DFT results

Within HSE06, the (11-20) surface of InAlAs2 (P3m1) (16.6 Å film) is found to have a surface energy γ of 0.5 J m⁻².
Within PBEsol, the (100) surface plane of orthorhombic CdHg<sub>2</sub>SeTe<sub>2</sub> (Imm2) (film 4.5 angstroms in thickness) is found to have a surface energy γ of 0.2 J m⁻².
The (100) surface of Zn5S4Te (I-4) (4.3 Å film) was studied in PBEsol+D3 (remark: doubtful: it includes the strain energy of another functional's geometry), where its surface energy γ equals 1.0 J m⁻².
Within vdW-DF, the (010) surface plane of orthorhombic YAsSe (Pnma) (film 7.7 angstroms in thickness) (remark: doubtful: it includes the strain energy of another functional's geometry) is found to have a surface energy γ of 0.7 J m⁻².